Computed values

La4SiGeBr4 (P2/m), +3.6% shear strain between [100] and [010]
functional: EV93
calculated smallest valence-to-conduction band gap at the same k-point: 0.485 eV

Na6Si2O7 (P2/c)
functional: HSEsol
calculated smallest valence-to-conduction band gap at the same k-point: 5.079 eV